a-In-Ga-Zn-O (In:Ga:Zn = 10:1:1) containing an O_i defect, at a site where it rests at charge 0 as a peroxide ion, with O bonded to In at 2.28 Å, In at 2.28 Å, and O bonded to Ga at 1.92 Å, In at 2.23 Å, In at 2.60 Å by HSE06 (relaxed in HSE06) (remark: a learned potential made the glass; not checked against measurements, and a related check on crystals missed; one site in one model; includes a lasting rearrangement of the glass) → transition level below conduction band (0/-1) 0.35 eV, transition level below conduction band (-1/-2) 0.89 eV, transition level above valence band (0/-2) 1.48 eV, transition level above valence band (0/-1) 1.75 eV, transition level above valence band (-1/-2) 1.20 eV
non-crystalline In–Ga–Zn oxide with [In]:[Ga]:[Zn] = 4:2:3, O atom (bonded to 2 Ga and 1 Zn; 3.89 Å from the defect) at interstitial H (charge -1; as H on metal; nearest metals In at 1.8 Å, In at 2.0 Å, Ga at 2.1 Å, In at 2.6 Å and In at 3.5 Å) by HSE06 on r2SCAN geometries (remark: such values missed their lab check; a learned potential made the glass; usually not the lowest form at this charge) → quadrupole coupling C_Q of ¹⁷O 4.04 MHz
F$_2$ on an amorphous SiO$_2$ surface with an Si-CH$_3$ density of 4.1 nm⁻², coverage 0.69 per nm², reacted: split into F (on Si) and CH3F (with CH3 from the surface, unbound), 1 F-F bond opened by r2SCAN+rVV10 (remark: not checked against measurements; one small patch, and a learned potential made the glass; other products may be lower) → reactive adsorption energy from the gas (negative if exothermic) -6.45 eV
V_O near the a-SiO$_2$/a-InGaZnO$_4$ interface, 0.7 Å into the amorphous InGaZnO4 from interface 2, total charge +2, reaction: H in the O vacancy + H on a nearby anion → the vacancy + H2 by r2SCAN + transition-state theory with a kT/h prefactor (remark: one path at one site in one model; may include a change elsewhere in the stack; not checked against measurements) → log10 of the zero-point-corrected forward rate per second (at 125 °C) -5.6, log10 of the zero-point-corrected forward rate per second (at 400 °C) 2.2, log10 of the zero-point-corrected reverse rate per second (at 125 °C) 6.2, log10 of the zero-point-corrected reverse rate per second (at 400 °C) 9.2